Computed values

compound & space group & system & functional & remark & result \\
\hline
Ga2AlP3 & P-1 & neutral V_P center (next to 3 Ga and 1 P), supercell size: 24 atoms, reference: pure elements & PBE+D3(BJ) & doubtful: it includes the strain energy of another functional's geometry & formation energy 2.50 eV \\
Zr & Cmcm & - & LAK & - & density of states within about 0.4 eV of the Fermi level 0.839 states/eV per atom \\